Calculated properties

[r2SCAN+rVV10] LiZn4AuSi4F30 [P-1]: crystal density = 4.38 g/cm³, decomposition energy ΔE_d (compound minus competing phases) = 24 meV/atom, cohesive energy E_c = 4.25 eV/atom
[r2SCANh] CaCeMn7O24Y7 [P1]: maximum local moment m_max = 3.35 Bohr magnetons, J_s = 0.71 T